We ran r²SCAN on non-crystalline (Al2O3)0.684(HfO2)0.246(Y2O3)0.07 (remark: a learned potential made the glass) and found that its low-frequency dielectric constant is 11.3.
When amorphous Hf61Ba39 oxynitride with 44% N is calculated with r²SCAN (remark: a learned potential made the glass), the low-frequency dielectric constant is 17.5.